Computed values

At the r²SCAN with semicore states level, an O atom (bonded to 2 In and 2 Zn at 1.95 to 2.61 Å) in amorphous In-Zn-O with In:Zn = 1:2 (defect-free, quenched sample 6) (remark: such values missed their lab check; a learned potential made the glass) shows a quadrupole coupling C_Q of ¹⁷O of 1.66 MHz.
According to r²SCAN, an O atom (bonded to 3 Ga; to 3 Ga and 1 Zn without the defect; 3.49 Å from the defect) at an O vacancy (charge 0; the missing O was bonded to 3 Ga; nearest metals Ga at 1.6 Å, Ga at 1.7 Å, Zn at 3.4 Å, Zn at 3.4 Å and Ga at 3.5 Å) in amorphous Ga-Zn oxide (Ga:Zn = 2:1) (remark: such values missed their lab check; a learned potential made the glass; includes a lasting rearrangement of the glass) has a quadrupole coupling C_Q of ¹⁷O of 4.75 MHz and a field-gradient asymmetry η of 0.60.